At the HSE level, Mn on Ga's site next to a vacancy of N in wurtzite GaN in P63mc (charge +2, spin 3/2, about Cs symmetry, nucleus: N with 1 Mn at 1.91 Å and 3 Ga at 1.98 to 1.99 Å, 1.91 Å from the atom with the most spin) (remark: may be spin-contaminated) shows a principal component of A(¹⁴N) with the smallest absolute value of -2.60 MHz, an intermediate-magnitude principal value of the ¹⁴N hyperfine tensor of -3.11 MHz, a largest-magnitude principal component of the nitrogen-14 hyperfine interaction of -9.94 MHz and a part of the ¹⁴N hyperfine constant a_iso due to core-electron spin polarization of 1.85 MHz. According to HSE, a magnesium-for-boron substitution in hexagonal boron nitride (at the measured lattice, charge +1, spin 1, about C3v symmetry, nucleus: N with 2 B at 1.43 Å and 1 Mg at 1.99 Å, with the most spin, mean of 3 alike) has a principal component of A(¹⁴N) with the smallest absolute value of 9.58 MHz, an intermediate-magnitude principal value of the ¹⁴N hyperfine tensor of 10.1 MHz, a largest-magnitude principal component of the nitrogen-14 hyperfine interaction of 52.2 MHz and a part of the ¹⁴N hyperfine constant a_iso due to core-electron spin polarization of -14.0 MHz. According to HSE, a zinc–nitrogen defect pair (Zn_In–N_O) in bixbyite diindium trioxide (charge +3, spin 1/2, on the In site with 6 O at a mean 2.19 Å, about C1 symmetry, nucleus: N with 2 O at 1.33 Å and 1 Zn at 1.93 Å, part of the defect and with the most spin) has a principal component of A(¹⁴N) with the smallest absolute value of 5.60 MHz, an intermediate-magnitude principal value of the ¹⁴N hyperfine tensor of 6.69 MHz, a largest-magnitude principal component of the nitrogen-14 hyperfine interaction of 116 MHz and a part of the ¹⁴N hyperfine constant a_iso due to core-electron spin polarization of -36.1 MHz. According to HSE, Ca on Al's site next to Si on Al's site in wurtzite AlN in P63mc (charge +1, spin 1/2, about C1 symmetry, nucleus: N with 3 Al at 1.90 to 1.94 Å and 1 Ca at 2.22 Å, with the most spin) has a principal component of A(¹⁴N) with the smallest absolute value of -12.0 MHz, an intermediate-magnitude principal value of the ¹⁴N hyperfine tensor of -12.1 MHz, a largest-magnitude principal component of the nitrogen-14 hyperfine interaction of 95.3 MHz and a part of the ¹⁴N hyperfine constant a_iso due to core-electron spin polarization of -35.6 MHz. At the HSE level, a nitrogen–carbon defect pair (N_Ge–C_Ge) in germanium (Ge) (at the measured lattice, charge -2, spin 1/2, about C1 symmetry, nucleus: N with 1 C at 1.24 Å and 1 Ge at 1.86 Å, part of the defect, 4.2 Å from the atom with the most spin) (remark: probably depends on the cell's size) shows a principal component of A(¹⁴N) with the smallest absolute value of 0.70 MHz, an intermediate-magnitude principal value of the ¹⁴N hyperfine tensor of 0.73 MHz, a largest-magnitude principal component of the nitrogen-14 hyperfine interaction of 0.79 MHz and a part of the ¹⁴N hyperfine constant a_iso due to core-electron spin polarization of 0.04 MHz. According to HSE, a lithium–nitrogen defect pair (Li_i–N_O) in α-quartz silicon(IV) oxide in No. 154 (charge +1, spin 1/2, about C1 symmetry, nucleus: N with 2 Si at 1.72 to 1.73 Å and 1 Li at 2.00 Å, part of the defect and with the most spin) has a principal component of A(¹⁴N) with the smallest absolute value of -14.4 MHz, an intermediate-magnitude principal value of the ¹⁴N hyperfine tensor of -15.1 MHz, a largest-magnitude principal component of the nitrogen-14 hyperfine interaction of 105 MHz and a part of the ¹⁴N hyperfine constant a_iso due to core-electron spin polarization of -38.8 MHz. According to HSE, a palladium-for-silicon substitution in beta-trisilicon tetranitride (charge -1, spin 3/2, about Cs symmetry, nucleus: N with 2 Si at 1.68 Å and 1 Pd at 1.95 Å, 1.95 Å from the atom with the most spin) (remark: the ground state is unsure) has a principal component of A(¹⁴N) with the smallest absolute value of 7.06 MHz, an intermediate-magnitude principal value of the ¹⁴N hyperfine tensor of 14.3 MHz, a largest-magnitude principal component of the nitrogen-14 hyperfine interaction of 18.6 MHz and a part of the ¹⁴N hyperfine constant a_iso due to core-electron spin polarization of -6.04 MHz.